{"compound": "ZrSi2O6", "space_group": "C222, orthorhombic", "system": "biaxially strained by +3.6% in the (001) plane, cell otherwise fixed", "method": "PBE0@PBE", "computed direct band gap [eV]": 7.531}